Simulation summary

Calculations on the (11-20) face of ordered Si0.5Ge0.5 in P-6m2 (9.8 Å film, hydrogen-capped) with PET-MAD-S 1.6 (machine-learned potential) yield an E_surf with the bulk solid and H2 molecules as reference states of 0.337 J/m2.

With PBE, we obtain for the (11-20) surface of hexagonal-diamond Ge in P63/mmc (8.1 Å film, hydrogen-capped) an E_surf with the bulk solid and H2 molecules as reference states of 0.309 J/m2.

With PET-OMAD-S (machine-learned potential), we obtain for the (11-20) surface of SiSn in P63mc (4.2 Å film, hydrogen-capped) an E_surf with the bulk solid and H2 molecules as reference states of 0.292 J/m2.

With PBE, we obtain for the (11-20) face of SnSi2Ge3 in P3m1 (6.1 Å film, hydrogen-capped) an E_surf with the bulk solid and H2 molecules as reference states of 0.217 J/m2.

With PBE+D3, we obtain for the (10-10) face of wurtzite SiC (8.0 Å film, hydrogen-capped) (remark: doubtful: it includes the strain energy of another functional's geometry) an E_surf with the bulk solid and H2 molecules as reference states of 0.067 J/m2.

With PET-MAD-S 1.6 (machine-learned potential), we obtain for the (010) face of ordered Sn0.125Si0.875 in Cmm2 (19.0 Å film, hydrogen-capped) an E_surf with the bulk solid and H2 molecules as reference states of 0.454 J/m2.

With SevenNet-l3i5 (machine-learned potential), we obtain for the (11-20) face of GeSi2 in P3m1 (3.9 Å film, hydrogen-capped) an E_surf with the bulk solid and H2 molecules as reference states of 0.183 J/m2.

Calculations on the (10-10) face of lonsdaleite Si (13.3 Å film, hydrogen-capped) with PET-OMat-S (machine-learned potential) yield an E_surf with the bulk solid and H2 molecules as reference states of 0.083 J/m2.